Calculated properties

## clean TiN (100) facet, reaction C5H7O2* + H2 → Hacac + H* at a full inhibitor layer of acetylacetone (enol) (bound by Hacac → C5H7O2* + ½ H2; 3.4 per nm²), surface cell area 1.78 nm², p = 10 Pa
transition-state theory on rev-vdW-DF2//r²SCAN+rVV10 results
remark: r2SCAN+rVV10 missed its lab check on layers' densities and losses
Arrhenius activation energy of the reaction from the adsorbed state (250 °C): 1.35 eV
log10 of the rate constant of the reaction from the adsorbed state in s⁻¹ (250 °C): -1.2
log10 of the reverse rate constant in s⁻¹ (250 °C): 12.7
log10 of the reaction probability per collision (250 °C): -15.4